Computed values

* MnAuZn4 (P6/mmm): r2SCAN largest sphere-integrated spin magnetic moment 3.88 Bohr magnetons
* CuMnWO6 (P42nm): r2SCAN+U largest sphere-integrated spin magnetic moment 2.56 Bohr magnetons, energy of the most stable non-altermagnetic spin configuration with respect to the most stable altermagnetic one -5.6 meV per magnetic atom
* Cs2CoVS4 (Fddd): r2SCAN+rVV10 largest sphere-integrated spin magnetic moment 1.93 Bohr magnetons
* FrNiInF6 (Imma): r2SCAN+U largest sphere-integrated spin magnetic moment 1.74 Bohr magnetons, average spin splitting in the highest 1 eV of occupied states 0.012 eV, average spin splitting in the lowest 1 eV of unoccupied states 0.048 eV, energy of the most stable non-altermagnetic spin configuration with respect to the most stable altermagnetic one 0.4 meV per magnetic atom
* BaMn2(P2O7)2 (P-1): r2SCAN+U largest sphere-integrated spin magnetic moment 3.38 Bohr magnetons
* TiFeGe (P-62m): r2SCAN largest sphere-integrated spin magnetic moment 2.29 Bohr magnetons
* Ba3MgRu2O9 (P-3m1): r2SCAN largest sphere-integrated spin magnetic moment 1.39 Bohr magnetons
* Mn3CoAs2 (P-4m2): r2SCAN largest sphere-integrated spin magnetic moment 3.95 Bohr magnetons